First-principles data

## zinc-blende GeSi, Ta substitutional on Si
r²SCAN results
remark: this charge state isn't settled
net atomic charge of Ta from Bader analysis, defect charge state +1: 1.19 e

## rhombohedral Sb$_{2}$Te$_{3}$ in R-3m, interstitial Ta atom
r²SCAN+rVV10 results
remark: this charge state isn't settled
net atomic charge of Ta from Bader analysis, defect charge state +1: 1.16 e

## monoclinic InAl$_{7}$N$_{8}$ in Cm, interstitial Ta atom, an ordered alloy
r²SCAN results
remark: this charge state isn't settled
net atomic charge of Ta from Bader analysis, defect charge state +5: 2.55 e
net atomic charge of Ta from Bader analysis, defect charge state +4: 2.02 e
net atomic charge of Ta from Bader analysis, defect charge state +3: 1.58 e
net atomic charge of Ta from Bader analysis, defect charge state +2: 1.10 e
net atomic charge of Ta from Bader analysis, defect charge state +1: 0.82 e
net atomic charge of Ta from Bader analysis, defect charge state 0: 0.71 e